DFT results

Q: What does DFT (r2SCAN) give for Ba₃Lu₄O₉ in R32, rhombohedral?
A: The bulk modulus is 118 GPa.